First-principles data

- (0001) surface of β-Si3N4 terminated by NH2 (6.0 nm⁻²) and NH (6.0 nm⁻²), etch step (*N)2SiF2 + CHF3(g) → (*N)SiF3 + *N(CHF2) (CHF3 breaking the Si-N back bond; once the site has reacted with 1 HF; the site also has a dative bond to *NH2), 1.50 nm² slab model: r²SCAN+rVV10 final-state length of the newly formed Si–F bond 1.68 Å, final-state length of the newly formed N–C bond 1.42 Å